Simulation summary

We ran HSE06 on AgHg₂GaSe₂S₂ [Fmm2, No. 42] and found that its energy of mixing from AgHg2GaSe4 and AgHg2GaS4 in the I-42m structure is 6.062 meV/atom.
When ordered Hg₀.₄Zn₀.₆Se₀.₄Te₀.₆ [R3m, No. 160] is calculated with PET-MAD-S 1.6 (machine-learned potential), the elastic constant C44 is 17.80 GPa, the Poisson's ratio (Hill average) is 0.313, the longitudinal speed of sound in a polycrystal is 3.342 km/s, the transverse speed of sound in a polycrystal is 1.744 km/s and the elastic Debye temperature is 189.4 K.
We ran HSE06+D3 on BClBrI [P21/m] and found that its volume is 36.6 Å³/atom.
When Ag₂HgGeS₂Te₂ [C2, No. 5] (-4.5% [010] uniaxial strain, lateral dimensions fixed) is calculated with MACE-MPA-0 (machine-learned potential), the lowest optical phonon at the zone centre (negative if imaginary) is 24.03 cm⁻¹.
We ran PBEsol on Ti₃TaGa₂N₂ [P3m1, No. 156] and found that its formation energy is -1.21 eV/atom.
When CoNiCuAl3 [P3m1] (-1.6% biaxial strain in the (11-20) plane) is calculated with HSE06, the density of states within about 0.2 eV of the Fermi level is 0.272 states/eV per atom.
When BaSrTiTe₂Se₂ [P2₁, No. 4] is calculated with PBEsol (remark: doubtful: the cell and its end members may not have kept one structure), the energy of mixing from BaSrTiSe4 and BaSrTiTe4 in the P21/m structure is 7.944 meV/atom.
We ran PBEsol on Zr₂ZnN [P6₃/mmc, No. 194] and found that its theoretical band gap is 0.00 eV.
When TiAu₂ [I4/mmm, No. 139] is calculated with r²SCAN, the formation energy is -0.48 eV/atom.
We ran r²SCAN on Cd₂HgS₂Te [Imm2, No. 44] ((010) plane strained biaxially by -1.5%) and found that its volume is 28.1 Å³/atom.
When Zr2N [Pnnm] is calculated with rev-vdW-DF2, the density of states within about 0.2 eV of the Fermi level is 0.517 states/eV per atom and the energy relative to the P42/mnm structure is -0.02 meV/atom.
We ran vdW-DF on ordered Ta₀.₅Nb₀.₅W₂ [Cmm2, No. 35] and found that its density of states within about 0.2 eV of the Fermi level is 0.504 states/eV per atom.